First-principles data

the reactant complex of the gas-phase protolysis W(CH3O)2Cl3 + CH3OH → W(CH3O)3Cl2 + HCl (doublet) was studied in PW6B95-D3(BJ)//ωB97X-D3(BJ) (remark: not checked against measurements; strong spin-orbit coupling is left out), where its enthalpy at 298 K relative to the separated reactants equals -87.3 kJ/mol.
Within PBEsol ΔSCF on r2SCAN+rVV10 geometries, an O atom (bonded to C and Si; one of 2 alike) of intact adsorbed SiPh(OMe)3 on dried amorphous SiO2, with strained, exposed Si and 1.4 free OH per nm² (coverage 0.69 per nm²) (remark: its lab check passed, but had no case like this; one small patch, and a learned potential made the glass; the surface is metastable, as it has a lower form; at best metastable, as a reacted form is lower) is found to have a core-level O 1s binding energy (from the vacuum level of the adsorbate-free surface, calibrated to one measured line) of 538.86 eV and a core-level O 1s binding-energy shift (relative to the substrate's own line) of 0.68 eV.
The point defect Mo$_{\mathrm{Cd}}$ in zinc-blende CdTe was studied in DD-RSH-CAM, where its distance from the Mo atom to its nearest neighbour, Te (charge -1) equals 2.80 Å and its displacement of the Mo atom from the lattice site (charge -1) equals 0.05 Å.
gaseous WCp(CO)(NO) (name: carbonyl(cyclopentadienyl)(nitrosyl)tungsten) was studied in G0W0@ωB97X-D3(BJ)//ωB97X-D3(BJ) (remark: not checked against measurements; a ground state's spin is unsure), where its binding energy of occupied level 1 (counted from the highest, with levels of like energy grouped) equals 7.1 eV, its binding energy of occupied level 2 (counted from the highest, with levels of like energy grouped) equals 7.8 eV, its binding energy of occupied level 3 (counted from the highest, with levels of like energy grouped) equals 8.0 eV, its binding energy of occupied level 4 (counted from the highest, with levels of like energy grouped) equals 10.0 eV, its binding energy of occupied level 5 (counted from the highest, with levels of like energy grouped) equals 10.3 eV and its binding energy of occupied level 6 (counted from the highest, with levels of like energy grouped) equals 13.7 eV.
Within LDA, perovskite CaTiO$_3$ with 2 K for Ca and 1 O vacancy per 8 formula units (lowest arrangement found, stress-free, space group Pm, pseudocubic axes a ≤ b ≤ c) (remark: not checked against measurements; the perovskite cell's tilts and polarity may come from its cation order; the cell is polar, so this may be a frozen ferroelectric's response; includes local shifts around the defects) is found to have an ionic polarization from formal charges of 10.4 μC/cm².
The reaction 1/2 I2(g) → I(surface) on I-covered InP(110) at a coverage of 8.2 I atoms/nm², starting from the clean surface (1.47 nm² cell) was studied in rev-vdW-DF2//r2SCAN+rVV10 (remark: r2SCAN+rVV10 missed its lab check on metals; a rebuilt layer, which a real surface needn't reach), where its mean reaction energy (from zero up to this coverage) equals -1.10 eV and its mean reaction energy (from 5.4 per nm² up to this coverage) equals -0.76 eV.
The Ta$_{\mathrm{Zr}}$–V$_{\mathrm{O}}$ pair in baddeleyite (ZrO$_2$) (in its lowest form at each charge) was studied in HSE06 (remark: not checked against measurements), where its relaxation volume (charge 0) equals -4.4 Å³.
Within PBEsol on HSE06 geometries, the Cd$_{\mathrm{Ga}}$–Sn$_{\mathrm{Ga}}$ pair in wurtzite GaN (charge +1, spin 1/2, about Cs symmetry, nucleus: N with 3 Ga at 1.90 to 1.92 Å and 1 Cd at 2.13 Å, 3.57 Å from the atom with the most spin, mean of 2 alike) is found to have an isotropic ¹⁴N hyperfine coupling a of 1.18 MHz, an axial ¹⁴N hyperfine coupling b (A∥ = a + 2b) of 2.68 MHz, a quadrupole coupling eQVzz/h of ¹⁴N of 0.68 MHz and a net spin on the atom (in its Voronoi cell) of 0.053 electrons.
Within r2SCAN on HSE06 geometries, the point defect Cu$_{\mathrm{Si}}$ in 3C-SiC (F-43m) (3C polytype, charge -2, spin 1/2, about C1 symmetry, nucleus: Cu with 4 C at 2.01 to 2.04 Å, part of the defect and with the most spin) (remark: transition-metal guests' couplings missed their lab check; much of the isotropic part may be the PAW potential's error; the orbital term is left out, and may be large) is found to have an isotropic ⁶³Cu hyperfine coupling a of -127 MHz.
Within LDA, a monolayer of In$_2$Se$_2$Te adopting the α-In$_2$Se$_3$ structure, layer sequence Se–In–Te–In–Se from top to bottom (relaxed from a polar start, fourfold metal below and sixfold above) (remark: not checked against measurements; another form is lower than the polar one) is found to have a lattice constant of 4.055 Å.
the surface reaction Al(CH$_3$)$_2$Cl* → Al(CH$_3$)$_2$* + Cl* over NiAl(110) (Al/Ni termination) at an acac coverage of 2.4 per nm² (1.64 nm² cell, acac: acetylacetonate) was studied in harmonic transition-state theory on RPBE//rev-vdW-DF2 (remark: the saddle has no imaginary mode on a rigid slab; may be too fast, as any rise to the separated fragments isn't counted; the reactant is unbound in this method, so this means little), where its log10 of the forward rate constant in s⁻¹ (200 °C) equals 12.4, its log10 of the forward rate constant in s⁻¹ (300 °C) equals 12.4 and its log10 of the forward rate constant in s⁻¹ (400 °C) equals 12.5.
Within r2SCAN, an O atom (bonded to 2 In and 1 Zn; 2.44 Å from the defect) at an O vacancy holding one H (charge -1; as H on metal; the missing O was bonded to 3 In and 1 Ga; nearest metals In at 2.2 Å, In at 2.6 Å, Ga at 2.7 Å, In at 2.8 Å and In at 3.3 Å) in amorphous In-Ga-Zn oxide (In:Ga:Zn = 5:1:6) (remark: not checked against measurements; a learned potential made the glass; it may ionize in a larger cell; metals trap two of the electrons, and in HSE06 such forms are almost never as stable as charge +1; without the cell's charged background, about 0.2 eV higher per unit of positive charge; with the core hole its sign may differ) is found to have an initial-state O 1s binding-energy shift (relative to its element's mean in the defect-free film) of 0.26 eV and an initial-state O 1s binding-energy shift (relative to the same atom without the defect) of 0.67 eV.
An ordered alloy with In substituting for 1 of 16 Mo atoms in Mo (Im-3m) (neutral Mo15In cell of symmetry Pm-3m, in tension along [100], other stresses relaxed) was studied in PBEsol, where its true tensile stress (at 12.5% tensile strain) equals 22.4 GPa and its true tensile stress (at 15% tensile strain) equals 21.6 GPa.
Within PBE0-D3(BJ)/SMD//B3LYP-D4, the wet-etch step in which H$_3$PO$_4$ in water breaks the Ge-O bond of the GeO$_2$ cluster model Ge(OH)$_3$-OGe(OH)$_3$ (6 further explicit waters, etchant at 1 mol/L, associative path) (remark: this method missed its lab check; in ωB97M-V/SMD it lies below a neighboring minimum, so is no barrier from that side) is found to have a Gibbs energy of the second transition state relative to the separated reactants (H transfer, 25 °C) of 24.6 kJ/mol.
Within HSE06, interstitial H near the interface of Hf$_{0.5}$Zr$_{0.5}$O$_2$/SiO$_2$ on Si(001) (0.6 Å into the amorphous SiO2 from interface 2, the first interface of SiO2 with Hf0.5Zr0.5O2, bonded to 1 O at charge +1, bonded to 1 Hf at charge -1) (remark: one site in one model; the H stays a proton, with its electrons on the stack's own atoms) is found to have a net spin moment (charge state 0) of 1 μB, a length of the H atom's shortest bond, to O (charge state 0) of 0.976 Å, an intrinsic atomic orbital (IAO) charge of the H atom (charge state 0) of 0.41 e and a largest Hirshfeld spin of one atom, on Zr (charge state 0) of 0.51 μB.
Within dielectric-dependent r2SCAN hybrid on r2SCAN geometries, Hf interstitial at the Lomer dislocation in Si (Fd-3m) (Burgers vector 1/2⟨110⟩, line along ⟨110⟩, glide plane (001), core structure: 5/7 ring, one defect per 15.4 Å of line) (remark: the same calculation in r2SCAN missed its lab check; may be much too strong, as the cell's other dislocations add to the shear; the crystal between the cell's cores is strongly sheared) is found to have a binding energy to the dislocation (positive if they attract, Fermi level at mid-gap, charge 0 at the core and +1 in the bulk) of 1.67 eV.
Within HSE06 on r2SCAN geometries, ZnO (P6$_3$mc) (wurtzite structure, under a constant hydrostatic pressure of 4 GPa, in tension along [2-1-10], other stresses relaxed, stress and strain counted from the hydrostatic state) (remark: not checked against measurements) is found to have an ideal tensile strength (estimated at r2SCAN's peak strain) of 15.6 GPa.
Within HSE06, a vanadium substitutional on titanium in anatase TiO$_2$ (I4$_1$/amd) (charge 0, spin 1/2, about Cs symmetry, nucleus: Ti with 6 O at 1.90 to 1.99 Å, 3.77 Å from the atom with the most spin, mean of 2 alike) (remark: hardly checked against measurements for such a metal) is found to have a principal ⁴⁷Ti hyperfine value (smallest in size) of -0.38 MHz, a principal ⁴⁷Ti hyperfine value (middle in size) of -0.46 MHz, a principal ⁴⁷Ti hyperfine value (largest in size) of -1.14 MHz and a core-polarization part of the isotropic ⁴⁷Ti hyperfine coupling of 0.30 MHz.
self-trapped holes (a peroxide at charge +2) in amorphous Ga-Zn oxide (Ga:Zn = 5:1) was studied in HISS (remark: a learned potential made the glass; not checked against measurements, and a related check on crystals missed), where its standard deviation over sites at the top of the valence band of the transition level (+2/0) equals 0.14 eV and its standard deviation over sites at the top of the valence band of the transition level above valence band (+2/0) equals 0.18 eV.
Within PBEsol on r2SCAN geometries, a recoiling N atom in Si3N4 (β-Si3N4 structure, on a threefold axis, bonded to 3 Si, 182-atom cell at 0 K, kicked about 3° off [10-10], 6° from pointing at a bonded neighbour, on a line that passes 0.2 Å from the Si atom 1.7 Å ahead, one trajectory after a recoil of 46.9 eV) (remark: not checked against measurements) is found to have a potential energy over the perfect crystal's (at the trajectory's highest frame) of 34.31 eV.
The band of the rock of CH3 bonded to N (the 3rd highest in wavenumber of 3 such; one mode per cell) at the reacting site after the step SiMe3* → SiMe2* + Me* (earlier: SiMe3(NMe2) dissociates at its bond to NMe2) on Al(111) with no preadsorbed species (1.1 nm² cell) was studied in rev-vdW-DF2 (remark: not checked against measurements; the product may have lower forms), where its infrared intensity (per cell, field normal to the surface) equals 0.0 km/mol.
Within LAK on r2SCAN geometries, a Ga atom (bonded to 4 O; 3.65 Å from the defect) at interstitial H (charge -1; as a hydroxyl; nearest metals Ga at 2.5 Å, Ga at 2.6 Å, Ga at 2.9 Å, Ga at 3.2 Å and Ga at 3.2 Å) in a-Ga$_2$O$_3$ (remark: such values missed their lab check; a learned potential made the glass; it may ionize in a larger cell; metals trap two of the electrons) is found to have a quadrupole coupling C_Q of ⁷¹Ga of 18.0 MHz.
Within r2SCAN molecular dynamics, one impact of a neutral 5 eV Cl atom on clean (0001)-oriented ruthenium surface (incident along the normal, on a line that passes 0.77 Å from Ru at the top and 1.30 Å from Ru 2.0 Å below the top, slab at 0 K) (remark: one trajectory, not a mean) is found to have a greatest depth of the Cl (below the host's highest atom, negative above it) of -1.39 Å and a closest approach of the projectile to any Ru atom of 1.70 Å.
CoCp2 adsorbed on amorphous Al2O3 with 7.2 F per nm² (coverage 0.90 per nm², intact) was studied in RPBE-D3//r2SCAN+rVV10 (remark: not checked against measurements; one small patch, and a learned potential made the glass; the surface is metastable, as it has a lower form), where its adsorption energy (negative if bound) equals -1.26 eV.